First-principles data

r2SCAN + spin-orbit coupling gives La2S3 [Pnma] (remark: The undoped crystal's own electrons and holes change the coefficient by 10 μV/K or more up to 10¹⁸ per cm³ at 900 K, and the second set's often at heavier doping and lower temperature too. Those values hang on the gap, and on giving electrons and holes the same relaxation time. r2SCAN usually makes a gap too narrow. HSE06 gives these bands a gap of 1.68 eV) a carrier concentration n = p in the undoped material at 600 K of 3.2e+14 cm⁻³. r2SCAN + spin-orbit coupling predicts that CsSnPS4 [Pnma] has a carrier concentration n = p in the undoped material at 900 K of 7e+14 cm⁻³. HSE06 + spin-orbit coupling gives BaAgAs [P6_3/mmc] a carrier concentration n = p in the undoped material at room temperature of 7e+12 cm⁻³. r2SCAN + spin-orbit coupling predicts that YCuS2 [P2_12_12_1] (remark: The undoped crystal's own electrons and holes change the coefficient by 10 μV/K or more up to 10¹⁸ per cm³ at 900 K, and the second set's often at heavier doping and lower temperature too. Those values hang on the gap, and on giving electrons and holes the same relaxation time. r2SCAN usually makes a gap too narrow. HSE06 gives these bands a gap of 2.10 eV) has a carrier concentration n = p in the undoped material at 600 K of 2.5e+14 cm⁻³. HSE06 + spin-orbit coupling predicts that SrCa2Te3 [P-3m1] has a carrier concentration n = p in the undoped material at 900 K of 2.2e+14 cm⁻³. HSE06 + spin-orbit coupling gives Cu2CdSiSe2S2 [Fmm2] a carrier concentration n = p in the undoped material at 900 K of 4.5e+14 cm⁻³. r2SCAN + spin-orbit coupling predicts that Zn4In2O7 [P6_3/mmc] (remark: The undoped crystal's own electrons and holes change the coefficient by 10 μV/K or more up to 10¹⁸ per cm³ at 900 K, and the second set's often at heavier doping and lower temperature too. Those values hang on the gap, and on giving electrons and holes the same relaxation time. r2SCAN usually makes a gap too narrow) has a carrier concentration n = p in the undoped material at 600 K of 1.4e+15 cm⁻³. r2SCAN + spin-orbit coupling gives AgCu(BF4)2 [P-3m1] (remark: The undoped crystal's own electrons and holes change the coefficient by 10 μV/K or more up to 10¹⁹ per cm³ at 600 K and up to 10²⁰ at 900 K, and the second set's often at heavier doping and lower temperature too. Those values, of which some even have their sign reversed, hang on the gap, and on giving electrons and holes the same relaxation time. r2SCAN usually makes a gap too narrow. HSE06 gives these bands a gap of 3.28 eV; The holes are so heavy that they may hop rather than move in bands, which the calculation assumes) a carrier concentration n = p in the undoped material at 600 K of 1.6e+16 cm⁻³. HSE06 + spin-orbit coupling gives Rb2P3 [Fmmm] a carrier concentration n = p in the undoped material at 600 K of 1.4e+14 cm⁻³. r2SCAN + spin-orbit coupling gives Ba3Bi2O6 [I4/mmm] (remark: The undoped crystal's own electrons and holes change the coefficient by 10 μV/K or more up to 10¹⁸ per cm³ at 600 K and up to 10¹⁹ at 900 K, and the second set's often at heavier doping and lower temperature too. Those values hang on the gap, and on giving electrons and holes the same relaxation time. r2SCAN usually makes a gap too narrow. HSE06 gives these bands a gap of 1.00 eV) a carrier concentration n = p in the undoped material at room temperature of 1.3e+14 cm⁻³. r2SCAN + spin-orbit coupling predicts that Ca4SbAsO [I4mm] has a carrier concentration n = p in the undoped material at 600 K of 4.3e+13 cm⁻³. HSE06 + spin-orbit coupling gives K3BAs2 [C2/c] a carrier concentration n = p in the undoped material at 900 K of 4e+14 cm⁻³. r2SCAN + spin-orbit coupling gives Sn2P2S6 [P21/c] a carrier concentration n = p in the undoped material at 900 K of 9.1e+14 cm⁻³. r2SCAN + spin-orbit coupling predicts that Ag2ZnIn2S5 [Cm] (remark: The undoped crystal's own electrons and holes change the coefficient by 10 μV/K or more up to 10¹⁸ per cm³ at 600 K and up to 10¹⁹ at 900 K, and the second set's often at heavier doping and lower temperature too. Those values, of which some even have their sign reversed, hang on the gap, and on giving electrons and holes the same relaxation time. r2SCAN usually makes a gap too narrow. HSE06 gives these bands a gap of 1.25 eV) has a carrier concentration n = p in the undoped material at room temperature of 8.6e+13 cm⁻³. r2SCAN + spin-orbit coupling gives 6-manganese tetraphosphide (remark: The undoped crystal's own electrons and holes change the coefficient by 10 μV/K or more up to 10¹⁸ per cm³ at 600 K and up to 10¹⁹ at 900 K, and the second set's often at heavier doping and lower temperature too. Those values hang on the gap, and on giving electrons and holes the same relaxation time. r2SCAN usually makes a gap too narrow) a carrier concentration n = p in the undoped material at room temperature of 1.8e+14 cm⁻³. HSE06 + spin-orbit coupling predicts that molybdenum sulfide selenide [P-3m1] has a carrier concentration n = p in the undoped material at 600 K of 7.1e+14 cm⁻³. r2SCAN + spin-orbit coupling predicts that YCuOS [P4/nmm] has a carrier concentration n = p in the undoped material at 900 K of 6.6e+14 cm⁻³. r2SCAN + spin-orbit coupling gives Sr3Ag2Sc2O5S2 [I4/mmm] a carrier concentration n = p in the undoped material at 900 K of 1.2e+15 cm⁻³. HSE06 + spin-orbit coupling gives ordered SrTe0.8S0.2 [I4/mmm] a carrier concentration n = p in the undoped material at 900 K of 8.1e+13 cm⁻³. HSE06 + spin-orbit coupling gives silver(I) arsenate [C2/c] a carrier concentration n = p in the undoped material at 600 K of 3.9e+14 cm⁻³. r2SCAN + spin-orbit coupling predicts that Sr4SbNTe [Cmcm] (remark: The undoped crystal's own electrons and holes change the coefficient by 10 μV/K or more up to 10¹⁹ per cm³ at 900 K, and the second set's often at heavier doping and lower temperature too. Those values hang on the gap, and on giving electrons and holes the same relaxation time. r2SCAN usually makes a gap too narrow. HSE06 gives these bands a gap of 1.09 eV) has a carrier concentration n = p in the undoped material at room temperature of 1.2e+13 cm⁻³. HSE06 + spin-orbit coupling predicts that half-Heusler TaCoSn [F-43m] has a carrier concentration n = p in the undoped material at 900 K of 6.2e+16 cm⁻³. r2SCAN + spin-orbit coupling gives gamma′-gallium selenide a carrier concentration n = p in the undoped material at 600 K of 6.5e+13 cm⁻³. HSE06 + spin-orbit coupling gives layered hexagonal MgMoN2 a carrier concentration n = p in the undoped material at 600 K of 5.3e+14 cm⁻³.